Computed values

hexagonal Pd₃Au (space group P6₃/mmc, #194); DFT (r2SCAN); bulk modulus B 175 GPa
tetragonal Al₁₂C₅S₈ (space group I4̄, #82); r2SCAN+rVV10; bulk modulus B 104 GPa